## Cd1 I3 Li1 (C2/m)
rev-vdW-DF2 results
ΔHf: -1.1 eV/atom

## Pt5 Rh7 (C2/m)
hybrid DFT (HSE06) results
ΔHf: 0.0 eV/atom

## Cd2 Mg1 S6 Zn3 (P31m)
DFT-LDA results
remark: doubtful: it includes the strain energy of another functional's geometry
ΔHf: -0.9 eV/atom

## Co2Ge3O8 (C2/m)
r²SCAN+rVV10 results
remark: doubtful: it includes the strain energy of another functional's geometry
ΔHf: -1.6 eV/atom